Simulation summary

Within LDA, trigonal BeHg2Te3 (No. 156) is found to have a formation enthalpy of -0.15 eV atom⁻¹.
the hexagonal Ge2Ni6Si (10-10) surface (No. 189) (thickness t = 22.2 Å) was studied in PBEsol, where its average distance from each atom to its closest neighbor equals 2.325 Å, its slab thickness between the outermost nuclei equals 20.49 Å and its smallest interatomic separation equals 2.262 Å.
orthorhombic AlGaP3Sc (No. 21) was studied in HSE06 (remark: doubtful), where its hole effective mass (harmonic mean over directions) equals 0.688 m_0.
Within PBEsol, InBP2 (P3m1) is found to have an atomic volume of 17.7 Å³ per atom.
Within PBEsol, a Li_Cu center in L10 AuCu (1 of 16 replaced) is found to have an electronic DOS in a window of about ±0.4 eV centered on the Fermi energy of 0.292 states/eV per atom.
tetragonal AsCuIn2S2 (No. 119) was studied in HSE12, where its computed bandgap energy equals 0.99 eV.
Within MACE-MPA-0 (machine-learned potential), a neutral K vacancy in K2FeGeTe4 (I-42m) (32-atom cell, from the pure elements) is found to have a ΔEf of 1.64 eV.
the orthorhombic Br3ClPdTl2 (010) surface (No. 38) (thickness t = 15.2 Å) was studied in PBEsol, where its computed smallest valence-to-conduction band gap at the same k-point equals 0.804 eV.
Within HSE06+D3(BJ), an I_Se center (site 4 of 7) in trigonal Hf3S3Se7Ta2 (No. 156) (1 of 21 replaced) is found to have a substitution energy of 0.45 eV.
A Hf_Ag center in CuAl2-type AgIn2 (1 of 8 replaced) was studied in r²SCAN, where its substitution energy equals 0.33 eV.
Within SevenNet-0 (machine-learned potential), tetragonal GaMg2PtSr (No. 107) is found to have a lowest zone-center optical phonon frequency (negative if imaginary) of 58.36 cm^-1.
The (100) surface of GaAs (P42/mnm) (6.9 Å film) was studied in r2SCAN+D3(BJ), where its CBM depth below vacuum equals 4.20 eV. As measured, GaAs (F-43m) has an electron affinity of 4 eV (single crystal, (100) face, photoemission yield spectroscopy).
Within r²SCAN, rhombohedral AgCl3Sn (No. 148) is found to have a computed smallest valence-to-conduction band gap at the same k-point of 3.193 eV.
Within PBEsol+SOC, a Te_I center in trigonal Bi2ClISe2 (No. 156) (1 of 4 replaced) (remark: doubtful: the moment doesn't fit the electron count, so bands are partly filled on this k-mesh) is found to have a total magnetization of the cell of 0.801 μ_B, a largest local spin magnetic moment μ_spin of 0.182 μ_B and a largest single-atom μ_orb (magnitude) of 0.118 μ_B.
A Nb_In center in rock-salt InSe (1 of 16 replaced) was studied in HSE06, where its electronic DOS in a window of about ±0.4 eV centered on the Fermi energy equals 0.356 states/eV per atom.
monoclinic HgNaSe (No. 12) was studied in PBEsol (remark: doubtful: it relaxed to a cell whose proportions differ from the given one's by over 8%), where its bulk elastic modulus equals 14 GPa.
monoclinic Ba2PdPt (No. 11) was studied in r²SCAN, where its formation enthalpy equals -0.73 eV atom⁻¹.
Pb5SSe2Te2 (I4mm) was studied in PET-OMat-S (machine-learned potential) (remark: without LO-TO splitting), where its highest-frequency Γ mode without LO–TO splitting equals 191 cm^-1.
Within EAM (force field), the rhombohedral AgAlAu4Mg2 (11-20) surface (No. 166) (thickness t = 6.8 Å) is found to have a surface energy of 0.81 J m⁻².
Within HSE06, the monoclinic Ge2InKO6 (001) surface (No. 15) (thickness t = 10.9 Å) is found to have a surface energy of 1.02 J m⁻².
A Na_Ti center in orthorhombic Al2Ti (No. 65) (1 of 12 replaced) was studied in r²SCAN, where its substitution energy equals 2.63 eV.
the monoclinic Ga2InP2Sb (010) surface (No. 8) (thickness t = 8.2 Å) was studied in HSE06, where its average distance from each atom to its closest neighbor equals 2.426 Å, its slab thickness between the outermost nuclei equals 7.056 Å and its smallest interatomic separation equals 2.324 Å.
Within rVV10, NbWS2Se2 (C2/m) is found to have an electronic DOS in a window of about ±0.4 eV centered on the Fermi energy of 0.540 states/eV per atom, a shear modulus (VRH average) of 24.95 GPa, a Young's modulus (Voigt–Reuss–Hill average) of 64.22 GPa and a VRH Poisson's ratio of 0.287.
Within r²SCAN, an In_Sc center in tetragonal MnS4Sc2 (No. 141) (1 of 8 replaced) (remark: not the ground state) is found to have a substitution energy of 3.79 eV.